Computed values

Calculations on thermal ALD of IrSi on Si-terminated IrSi(011) (axes b < a < c) from Ir(EtCp)(cod), then SiH3Cl (doses: 10 Pa for 2 s then 100 Pa for 10 s, with 5 s purges, cod: 1,5-cyclooctadiene) with a mean-field microkinetic model on rev-vdW-DF2 (worse than guessing on published processes) (remark: this model missed its lab check; growth from the precursor alone may be false; the model has no sink for the precursor's carbon, so any that stays limits growth; some by-products' volatility is assumed; no growth of IrSi, with solid C favoured; that may be false, as this functional puts deposition too far uphill) yield a net GPC (Ir, 200 °C) of 0.00 atoms/nm² and a net GPC (Si, 200 °C) of 0.00 atoms/nm².

Calculations on thermal ALD of Ir on Ir(100) from Ir(MeCp)(chd), then NH3 (doses: 10 Pa for 2 s then 100 Pa for 10 s, with 5 s purges, chd: 1,3-cyclohexadiene) with a mean-field microkinetic model on rev-vdW-DF2 (worse than guessing on published processes) (remark: this model missed its lab check; depends on steps whose barriers are unknown; the precursor already loosens a ligand as it lands; the model has no sink for the precursor's carbon, so any that stays limits growth; self-limited growth; the cycles swing, perhaps falsely, and their mean is taken) yield a net GPC (Ir, 400 °C) of 0.88 atoms/nm².